Calculations on an intermediate of the gas-phase ligand exchange Cu(iPr-amd) + Al(N(CH3)2)3 → Cu(N(CH3)2) + Al(N(CH3)2)2(iPr-amd) (singlet, with both the old and the new bonds; iPr-amd: N,N'-diisopropylacetamidinate) with ωB97X-D3(BJ) yield a Cu–N distance (bond broken in the reaction) of 1.99 Å, a Cu-N Mayer bond order (bond broken by the reaction) of 0.51, an Al–N distance (bond broken in the reaction) of 1.90 Å, an Al-N Mayer bond order (bond broken by the reaction) of 0.71, a distance between the Cu and N atoms that become bonded in the reaction of 2.11 Å and a Mayer bond order for the copper–nitrogen bond established in the course of the reaction of 0.40.